The neutral sulfur vacancy (V_S) (site 1 of 3) in PtS3SeTi [Cm] (36 atoms/cell) was studied in r2SCAN+D3(BJ), where its mean outward relaxation of the nearest neighbours around the defect equals 0.158 Å and its largest displacement of a host atom equals 0.237 Å.

Within DFT-HSE06, AlLa2Si(010) surface [Amm2] (t_film = 6.7 Å) is found to have a computed band gap E_g of 0.0 eV.

Within r2SCAN+SOC, the (010) surface of YPt2In [P21/m] (6.5 Å film) (remark: doubtful) is found to have a density of states within about 0.2 eV of the Fermi energy of 0.492 states/eV per atom.

Within DFT (LDA), AgO8P3(110) surface [C2/m] (t_film = 8.2 Å) is found to have an ionization potential of 6.5 eV.

Fe2Ni7(0001) surface [P-31m] (t_film = 18.1 Å) was studied in r2SCAN+rVV10, where its computed band gap E_g equals 0.0 eV.

S5SeZn6(100) surface [C2] (t_film = 17.2 Å) was studied in HSE12, where its ionization potential equals 6.8 eV.

Within DFT-PBEsol, HfMoO5 [C2/c] (remark: doubtful: it relaxed to a cell whose proportions differ from the given one's by over 8%) is found to have an average ε_∞ of 3.874 and a long-wavelength refractive index n_∞ averaged over polarisation directions of 1.968.

GeLa3N [P4/mbm] was studied in DFT-r2SCAN, where its density of states within about 0.2 eV of the Fermi energy equals 0.797 states/eV per atom.

C15 Laves phase BaPt2 was studied in DFT-HSE06, where its density of states within about 0.4 eV of the Fermi energy equals 0.332 states/eV per atom.

La5SSe4(100) surface [I4/mmm] (t_film = 8.5 Å) was studied in DFT-r2SCAN, where its surface energy per unit area equals 1.0 J m⁻².

Within rVV10, NiSeS [R-3m] is found to have a density of states within about 0.2 eV of the Fermi energy of 0.492 states/eV per atom, a modulus of rigidity (Hill average) of 21.23 GPa, a Young's modulus (Voigt–Reuss–Hill average) of 57.39 GPa, a stiffness matrix element C11 of 135.8 GPa, a stiffness matrix element C12 of 72.61 GPa and a stiffness matrix element C13 of 45.46 GPa.

Neutral nickel on the zinc site (Ni_Zn) (site 5 of 5) in NiY2Zn7 [P-4m2] (30 atoms/cell) was studied in DFT-HSE06, where its density of states within about 0.4 eV of the Fermi energy equals 0.457 states/eV per atom.

Within HSEsol, Ag3La5(110) surface [P4/mmm] (t_film = 10.6 Å) is found to have a density of states within about 0.2 eV of the Fermi energy of 0.896 states/eV per atom.

Within vdW-DF-C09, AlMn2Mo(110) surface [P4/mmm] (t_film = 4.2 Å) (remark: doubtful) is found to have a net magnetization of 0.7 μB per atom.

Within DFT-PBEsol, Mn3Sn2(10-11) surface [R-3m] (t_film = 17.8 Å) (remark: not the ground state; doubtful) is found to have a density of states within about 0.2 eV of the Fermi energy of 0.961 states/eV per atom.

Within MACE-MPA-0 (machine-learned potential), Sb substituting for W in WMo2VTe8 [P-6m2] (1 in 4) (remark: doubtful: it includes the strain energy of another functional's geometry) is found to have a ΔE_sub of 2.0 eV.

P substituting for O (3-fold site) in orthorhombic CuGeO3 [Pmma] (1 in 24) was studied in r2SCAN+D3(BJ) (remark: not the ground state; doubtful), where its ΔE_sub equals 4.3 eV.

Silicon replacing nitrogen (Si_N) (6-fold site) in wurtsalt N2ZnZr (1 of 18 replaced) was studied in MS-B86bl, where its net spin magnetic moment per cell equals 0.999 μ_B and its maximum atom-resolved spin moment equals 0.205 μ_B.

Within MACE-MPA-0 (machine-learned potential), titanium replacing yttrium (Ti_Y) (site 1 of 2) in GaTe5Y6 [C2/m] (1 of 18 replaced) is found to have a ΔE_sub of 1.8 eV.

Within rVV10, sulfur replacing nitrogen (S_N) in C3N [Cmmm] (25% S doping) is found to have a net spin magnetic moment per cell of 0.940 μ_B and a maximum atom-resolved spin moment of 0.341 μ_B.

CY2 electride(10-11) surface [R-3m] (t_film = 9.1 Å) was studied in DFT-r2SCAN, where its surface energy per unit area equals 1.3 J m⁻².

Within DFT-HSE06, Ge2Ni3Pt [P4mm] is found to have a density of states within about 0.4 eV of the Fermi energy of 0.169 states/eV per atom, a modulus of rigidity (Hill average) of 52.54 GPa, a Young's modulus (Voigt–Reuss–Hill average) of 144.6 GPa, a stiffness matrix element C11 of 236.5 GPa, a stiffness matrix element C12 of 179.9 GPa and a stiffness matrix element C13 of 145.6 GPa.

Within MACE-MPA-0 (machine-learned potential), As substituting for Si in FeSi2 [P4/mmm] (1 in 16) is found to have a ΔE_sub of 1.1 eV.

Cd2SSe(010) surface [Pmmn] (t_film = 11.0 Å) was studied in DFT-PBEsol, where its surface energy per unit area equals 0.3 J m⁻².